Computed values

crystal  case  method  remark  result
gas-phase formation of In(SiCl<sub>3</sub>)(CH<sub>3</sub>)<sub>2</sub> and SiCl<sub>3</sub>CH<sub>3</sub> from In(CH<sub>3</sub>)<sub>3</sub> and Si<sub>2</sub>Cl<sub>6</sub> by silylation  -  transition-state theory with Eckart tunneling on ωB97M-V//ωB97X-D3(BJ)  not checked against measurements; a lower saddle may exist  base-10 logarithm of the limiting high-pressure rate constant k<sub>∞</sub> in cm³ molecule⁻¹ s⁻¹ at 100 °C -29.1; base-10 logarithm of the limiting high-pressure rate constant k<sub>∞</sub> in cm³ molecule⁻¹ s⁻¹ at 200 °C -26.4; base-10 logarithm of the limiting high-pressure rate constant k<sub>∞</sub> in cm³ molecule⁻¹ s⁻¹ at 300 °C -24.5; base-10 logarithm of the limiting high-pressure rate constant k<sub>∞</sub> in cm³ molecule⁻¹ s⁻¹ at 400 °C -23.2
fully strained Al<sub>0.25</sub>Ga<sub>0.75</sub>N epilayer on GaN(0001)  N atom (bonded to 1 Al at 1.90 Å and 3 Ga at 1.94 to 1.97 Å; 3.2 Å from the defect's centre; 1.6 Å into the Al0.25Ga0.75N from the interface at the N face (000-1) of GaN) at an N vacancy (charge +1; 1.6 Å into the Al0.25Ga0.75N from the interface at the N face (000-1) of GaN) in a stack  PBEsol ΔSCF on HSE06 geometries  atoms' shifts narrowly missed their lab check; one small model of the interface; the alloy is an ordered stand-in; includes this model's interface dipole  N 1s core-level shift relative to the mean binding energy inside defect-free GaN 0.23 eV; ΔE<sub>init</sub>(N 1s) relative to the mean binding energy inside defect-free GaN 0.21 eV; final-state contribution to the N 1s binding-energy shift relative to the mean line inside defect-free GaN 0.02 eV
abstraction reaction RhH(CO)<sub>4</sub> + Br → Rh(CO)<sub>4</sub> + HBr in the gas phase  -  CCSD(T)//ωB97X-D3(BJ)  the same calculation in ωB97M-V missed its lab check on transition metals' reaction enthalpies  ΔH<sub>r</sub>(T = 298 K) -72.7 kJ mol⁻¹
second transition state in the aqueous cleavage of the Si-N bond of Si(SiH3)3-NHSiH3 (a cluster model of silicon-rich nitride) by acid hydrolysis with H3O⁺  3 further explicit waters, etchant at 1 mol/L, associative path; at this point: Si-N breaks and H transfer  ωB97M-V/SMD//B3LYP-D4  -  Wiberg bond index (WBI) for the Si-N bond to the departing group 0.11; IAO partial charge of the central Si 0.42 e; IAO atomic charge on the departing N atom -1.01 e